PdCoSi2 in Pmc2_1 by PBEsol (remark: doubtful: it includes the strain energy of another functional's geometry) => energy of formation -0.62 eV per atom
ScTaIn2 in Cmmm by PET-OMat-S (machine-learned potential) => energy of formation -0.09 eV per atom
ScInS2Se in P2/m by PET-OMat-S (machine-learned potential) => energy of formation -0.97 eV per atom
Sr2ZrTiO6 in P4/mmm by PBEsol (remark: doubtful: it includes the strain energy of another functional's geometry) => energy of formation -3.28 eV per atom
B2AlN3 in P3m1 by PET-OMAD-S (machine-learned potential) => energy of formation -1.08 eV per atom
In2GaBN4 in Pm by SevenNet-0 (machine-learned potential) => energy of formation -0.09 eV per atom
Sc2Bi2AsCl in P3m1 by MACE-MPA-0 (machine-learned potential) (remark: doubtful: it includes the strain energy of another functional's geometry) => energy of formation -0.63 eV per atom
CdMg2O3 in Cm by PBE => energy of formation -2.08 eV per atom
SnCdSeTe in R3m by optB88-vdW (remark: doubtful: it includes the strain energy of another functional's geometry) => energy of formation -0.39 eV per atom
ZnSiBi2 in P4/mmm by PBEsol => energy of formation 0.36 eV per atom
YCr4As2 in Pnnm by PBE => energy of formation -0.33 eV per atom
Sb2GaP3 in P-6m2 by PBE => energy of formation 0.21 eV per atom
WTiTe4 in Cm by LDA (remark: doubtful: it includes the strain energy of another functional's geometry) => energy of formation -0.28 eV per atom
CaGe2 (calcium digermanide) in I4/mmm by LDA (remark: doubtful: it includes the strain energy of another functional's geometry) => energy of formation -0.38 eV per atom
AgCo2Al3 in P2/m by PET-OMat-S (machine-learned potential) => energy of formation -0.25 eV per atom
KNi4Sn2 in I4/mcm by PBE => energy of formation -0.09 eV per atom
BiVSe2Te2 in P2/m by PBE+D3(BJ) => energy of formation -0.26 eV per atom
H2TaNbO6 in R3 by LDA (remark: doubtful: it includes the strain energy of another functional's geometry) => energy of formation -2.33 eV per atom
In3GaP2As2 in Pm by PBEsol => energy of formation -0.20 eV per atom
Hf3SnO8 in Amm2 by PBEsol => energy of formation -3.13 eV per atom
cubic perovskite lead metastannate in Pm-3m by LDA => energy of formation -1.64 eV per atom
Ni4PdCuSn2 in R-3m by PBE => energy of formation -0.19 eV per atom
SnSiC2 in P6_3mc by PBE => energy of formation 0.41 eV per atom
MgSnP2C2 in Pmm2 by PBEsol => energy of formation 0.33 eV per atom